Computed values

InGa3AlSb5 (Imm2) (-2.4% biaxial strain in the (001) plane) was studied in PBE+D4, where its calculated minimum direct band gap equals 0.146 eV.